Computed values

Crystal; Symmetry; Case; Functional; Remark; Result
V2Pt3Se5Te5; P1; -; r2SCAN+D3(BJ); -; "lattice constant a 3.802 angstrom; lattice constant b 6.923 angstrom; cell parameter along the c axis 13.76 angstrom"
Nb3HfC2N2; Cm; (010) facet, 7.7 Å film; HSE06; -; vacuum work function 4.05 eV
BiSc2LiO6; R3; -; AM05; doubtful: it includes the strain energy of another functional's geometry; formation energy -2.30 eV atom⁻¹
Ni5GaSe2; I4/mmm; -; r2SCAN; -; electronic DOS in a window of about ±0.2 eV centered on the Fermi energy 0.509 states/eV per atom
Mg2ZnN2; C2/m; neutral Cu interstitial, 40-atom cell, from the pure elements; PET-MAD-S 1.6 (machine-learned potential); -; energy of formation 1.90 eV
ZnCoLa; P-62m; (10-10) facet, 18.2 Å film; r2SCAN+rVV10; -; calculated band gap 0.00 eV
Rb3KNa2Bi2; P3m1; Se substituting for Bi (site 1 of 2), 1 in 8; r2SCAN+rVV10; -; calculated HOMO-LUMO gap 0.000 eV
InZn4Cu5; P4/mmm; -; r2SCAN; -; calculated band gap 0.00 eV
In3AlO6; P-6m2; -; PBEsol+D3; -; "calculated width of the largest electronic gap close to EF 1.128 eV; calculated HOMO-LUMO gap 1.128 eV"
Bi2MgSr2; Cmc21; (110) facet, 18.8 Å film; PBEsol; -; surface energy σ 0.77 J m-2
ZnCd6MgSe8; P-42m; Sb_Se (next to 3 Cd and 1 Mg), 1 in 16; DD-r2SCANH; -; calculated HOMO-LUMO gap 0.000 eV
Ga6Sr; P4/nbm; (101) facet, 4.8 Å film; PBEsol; -; electronic DOS in a window of about ±0.2 eV centered on the Fermi energy 0.417 states/eV per atom
CaKCl3; Cmcm; -; HSE06; -; "calculated width of the largest electronic gap close to EF 6.858 eV; calculated HOMO-LUMO gap 6.858 eV"
AgPd2Hf; P4/mmm; Zr_Hf, 1 in 8; r2SCAN; -; energy of substitution 0.11 eV
TiNb2Mo3; Cmm2; (100) surface, 9.5 Å film; r2SCAN; -; vacuum work function 3.70 eV
Zr5S2; P-1; neutral H interstitial, 28-atom cell, S-rich; HSE06; doubtful: it includes the strain energy of another functional's geometry; energy of formation -0.58 eV
V3Al; Pm-3n; In substituting for Al, 25% In; LDA; -; electronic DOS in a window of about ±0.4 eV centered on the Fermi energy 1.394 states/eV per atom
CoSc2Mg; P4/mmm; (110) facet, 4.4 Å film; PBEsol; -; vacuum work function 3.39 eV
Ba2LaTaO6; R-3; Ir substituting for Ta, 1 in 4; evGW@r2SCAN; -; "calculated width of the largest electronic gap close to EF 2.226 eV; calculated HOMO-LUMO gap 1.742 eV"
WPtNi; I4mm; (110) surface, 5.8 Å film; PBEsol; -; calculated band gap 0.00 eV
zeta′-SnAu5; -; Y_Au (next to 10 Au and 2 Sn), 1 in 20; HSE06; -; electronic DOS in a window of about ±0.4 eV centered on the Fermi energy 0.267 states/eV per atom
Rh2Al3; P-3m1; (0001) surface, 10.2 Å film; PBEsol+DMFT; -; "largest local d moment surviving at long times in the paramagnet 0.047 μ_B; maximum equal-time d-shell moment 1.088 μ_B; quasiparticle mass enhancement 1.037"
SnRhZrLi; F-43m; -; PET-OMAD-S (machine-learned potential); -; wavenumber of the lowest-lying optical phonon at the Brillouin zone centre (negative if imaginary) 162.1 cm^-1
ordered InP0.25As0.75; R-3m; -; SG4; -; electronic DOS in a window of about ±0.2 eV centered on the Fermi energy 0.550 states/eV per atom
Bi2O3; Pbcn; (010) facet, 10.4 Å film; HISS; doubtful: it includes the strain energy of another functional's geometry; surface energy σ 0.20 J m-2
FeNi6Al; P4/mmm; -; MACE-MPA-0 (machine-learned potential); -; volume 11.2 Å3/atom
NbTa4Ge3; I4/mcm; (100) facet, 10.1 Å film; optB88-vdW; doubtful: it includes the strain energy of another functional's geometry; surface energy σ 2.54 J m-2
Sn2Pt3Pd5Zr8Ge2Si4; Cm; -; r2SCAN0; -; calculated band gap 1.67 eV
Ta5Co; Cmmm; (010) surface, 19.9 Å film; HSE06; -; calculated band gap 0.00 eV
Sn4Ir3; -; film, in (10-11) orientation,, about 7 Å thick, with Pb for the outermost Sn; HSE06; -; calculated band gap 0.00 eV
Sc3Cu2; P4/mmm; (110) surface, 9.1 Å film; r2SCAN; -; vacuum work function 3.40 eV
Zn6ScY; P4/mmm; Vac_Zn⁰ (next to 2 Sc, 4 Y and 8 Zn), 32-atom cell, from the pure elements; SevenNet-0 (machine-learned potential); -; energy of formation 1.28 eV